According to r2SCAN+rVV10 with HSE06 band edges, a Mo (110) contact to SeO2 (100) (remark: this method failed a lab check: a barrier's change between two metals on one substrate) has a φBn of 2.56 eV and a φBp of 2.45 eV.

According to r2SCAN+rVV10, an Al (100)/Ba2SnO4 (001) stack (remark: this method failed a lab check: work of separation) has an ideal work of separation (W_sep) of 0.937 J/m².

According to r2SCAN+rVV10 with HSE06 band edges, the PbO (100)/rhombohedral LaAlO3 (0001) heterojunction has a valence band discontinuity ΔEv (positive if higher in the film) of 1.67 eV and a conduction band discontinuity ΔEc (positive if higher in the film) of -0.673 eV.

At the r2SCAN+rVV10 level, a KBr (100)/CsPbF3 (100) stack shows an ideal work of separation (W_sep) of 0.407 J/m², a smallest cross-interface atomic separation of 2.69 Å and an interface dipole of 1.15 eV.

According to r2SCAN+rVV10 with HSE06 band edges, the BaSrTi2O6 (100) [perovskite (110)]/SiGe (110) heterojunction has a valence band discontinuity ΔEv (positive if higher in the film) of -3.15 eV and a conduction band discontinuity ΔEc (positive if higher in the film) of -0.853 eV.

According to r2SCAN meta-GGA, the (0001) surface of Ti3InB4 (P-6m2) has a surface energy per unit area of 1.83 J/m².

At the r2SCAN+rVV10 level, TiAl(101) on HfO2(101) (tetragonal zirconia structure) shows an interfacial distance of 1.17 Å.

At the r2SCAN+rVV10 with HSE06 band edges level, a Ti (0001) contact to NiO (100) (remark: this method failed a lab check: a barrier's change between two metals on one substrate) shows a φBn of 1.96 eV and a φBp of 2.66 eV.

At the r2SCAN+rVV10 with HSE06 band edges level, the MoSe2 (0001)/rhombohedral Al2O3 (0001) heterojunction shows a valence band discontinuity ΔEv (positive if higher in the film) of 2.03 eV and a conduction band discontinuity ΔEc (positive if higher in the film) of -4.77 eV.

At the r2SCAN meta-GGA level, ZrReSi (P-62m) shows a calculated electronic band gap of 0.00 eV.

At the r2SCAN meta-GGA level, a Ti5Si3/CdS (0001) Schottky contact shows an interface energy per unit area of -0.374 J/m².

According to r2SCAN meta-GGA, Fe3Mn2Si (P4mm) has a r²SCAN adhesion energy per unit area on zinc (0001) of 2.37 J/m².